Compound & Case & lab value & Theory & Calculated widest gap near the Fermi level [eV] & Calculated gap between filled and empty levels [eV] & Net spin moment of the cell [μB] & Largest spin moment on one atom [μB] \\
\hline
t-hafnium oxide & Er on the Hf site, 1 in 8 & undoped HfO2 (amorphous): band gap = 5.7 eV (electron energy loss spectroscopy) & DFT-HSE06 & 3.767 & 1.468 & 4 & 3.507 \\